Q: What does DD-RSH-CAM give for the B_i defect in bixbyite yttrium oxide (remark: a lower state may be missing; a charge may not be stable; this method missed its lab check on levels)?
A: The emission bandwidth at 300 K for hole capture by a center of charge +2 is 0.65 eV.

Task: estimate the PBEsol ΔSCF on r2SCAN+rVV10 geometries result for a Ga atom (bonded to 3 C, and to O of the surface) of intact adsorbed GaMe3 on clean surface of InGaZnO4 in the amorphous phase (adsorbed at an areal density of 0.86/nm²) (remark: its lab check passed, but had no case like this; one small patch, and a learned potential made the glass; its calibration, in a metal, may not carry over; at best metastable, as a reacted form is lower).
Answer: Ga 2p3/2 binding energy (referenced to the vacuum level of the adsorbate-free surface, calibrated to one measured line) 1122.08 eV

Q: What does ωB97M-V//ωB97X-D3(BJ) give for gas-phase elimination of the SiH3⁻ anion from GeH(SiH3)⁻ to leave GeH (remark: not checked against measurements)?
A: The 0 K dissociation energy is 2.51 eV.

Q: What does transition-state theory on optB88-vdW//r2SCAN+rVV10 give for the reaction [C4H9S]* + MoO2Cl2 → Cl* + [C4H9S]MoO2Cl* at a full inhibitor layer of butanethiol (bound by BuSH → C4H9S* + ½ H2; 6.1 per nm²), less one molecule per cell, on bare Co(0001) (1.47 nm² cell, gas at 10 Pa) (remark: not checked against measurements; a higher saddle may lie on the way; no saddle was found; the product can fall back, so it assumes a further step that takes 1 s; the products lie above the transition state; with estimated vibrations)?
A: The log10 of the site-normalized net reaction rate in s⁻¹ at 250 °C, with competing channels neglected is -3.9, the log10 of the site-normalized net reaction rate in s⁻¹ at 400 °C, with competing channels neglected is -3.5 and the log10 of the site-normalized net reaction rate in s⁻¹ at 550 °C, with competing channels neglected is -5.1.